According to DFT-r2SCAN, Mg2Ga3 (#127) has an absorption cross section per unit volume of a small sphere in water from 400 to 700 nm of 6.5 μm²/μm³ and an absorption cross section per unit volume of a small sphere in water from 700 to 1350 nm of 5.6 μm²/μm³.

At the DFT-r2SCAN level, SrNiPdSi2 (#119) shows a V/N of 17.6 Å³/atom.

According to r2SCAN+U, Ba2YFeO6 (#225) has a rigidity modulus of 84.4 GPa, an elastic modulus (E) of 211 GPa, a transverse contraction ratio of 0.25, a volumetric mass density of 6.21 g cm⁻³, a bulk modulus −V(∂P/∂V) of 142 GPa and a universal anisotropy index (5G_V/G_R + K_V/K_R − 6) of 0.05.

At the r2SCAN+U level, SrCoF5 (#15) shows a net magnetic moment μ of 0.00 μB per atom.

According to DFT-r2SCAN, Ag5Al2 (#71) has an average Bader volume of Ag of 18.3 Å^3 and an average Bader volume of Al of 12.7 Å^3.

According to DFT-r2SCAN, Ta3Mn7FeAl (#156) has a formation energy per atom of -0.08 eV/atom.

At the r2SCAN+rVV10 level, SmErS2Br2 (#25) shows an electron band mass of 0.89 m_e.

According to r2SCAN shifted to the HSE06 gap, AgCu(SO4)2 (#148) has a long-wavelength refractive index of 2.51, a high-frequency relative permittivity of 6.31, an index of refraction n for 589 nm light of 1.93, a birefringence in the long-wavelength limit of 0.262, a 589 nm birefringence of 0.417 and an optical absorption edge at 1 μm⁻¹ (direct transitions only) of 1.40 eV.